{"formula": "WF6 adsorbed on GaN(10-10) carrying a single OH on every top-layer Ga and a single H on every top-layer N", "case": "molecular adsorption, coverage 1.01 nm⁻²", "xc": "RPBE-D3//r2SCAN+rVV10", "remark": "not checked against measurements; at best metastable, as a reacted form is lower in r2SCAN+rVV10; a bond of the surface opens", "E_ad (negative values indicate attraction to the surface) [eV]": -0.73}
{"formula": "Cu-for-Ti substitution at one site 0.2 Å below the TiN(100) surface", "xc": "rev-vdW-DF2", "remark": "this method missed its lab check on pure metals", "substitution energy of Cu for Ti relative to bulk Cu and bulk Ti [eV]": 4.34, "E_segr from a like site at 4.2 Å depth to this site (negative if exothermic) [eV]": -0.43}
{"formula": "α-cristobalite SiO2(101) with 4.9 single silanols per nm²", "case": "band of the O-H stretch of weakly hydrogen-bonded OH bonded to Si (one mode per cell) at the reacting site before the step Hf-O-H* + SiMe3(NMe2) → Hf-O-SiMe3* + HNMe2 (earlier: HfCl4 binds at O-H and loses Cl as HCl, then H2O replaces the grafted group's Cl with OH, releasing HCl (three times)), 1.6 nm² cell", "xc": "r2SCAN+rVV10", "remark": "such values missed their lab check in r2SCAN+rVV10; rough for a hydrogen-bonded group", "anharmonic wavenumber ν̃_anh (Morse approximation) [cm^-1]": 3484}
{"formula": "short-circuited Au(001)/wurtzite Al0.67Sc0.33N(0001)/Au(001) capacitor", "case": "single-domain film of 8 cation layers, minority cations ordered in zigzag chains, sharp interfaces, fcc Au electrodes strained to the film lattice", "xc": "RPBE on r2SCAN+rVV10 geometries", "remark": "not checked against measurements", "out-of-plane electric field E_film (negative if opposed to the polarization P) [MV/cm]": -3.4}